| crystal | symmetry | theory | calculated smallest same-k valence-to-conduction gap with SOC [eV] |
|---|---|---|---|
| HfSe$_5$Sr$_2$Zn | Cmc2$_1$, No. 36 | r²SCAN+rVV10 | 0.93 |